DFT results

Formula; System; Method; Remark; Total net spin on cobalt atoms [electrons]; Total net spin on lanthanum atoms [electrons]; Total net spin on oxygen atoms [electrons]
hexagonal lanthanum oxide; Co dopant on a La site (CoLa), charge +2, spin 3, about Cs symmetry; r2SCAN on HSE06 geometries; a lower, rearranged state exists; 3.14; 0.03; 2.84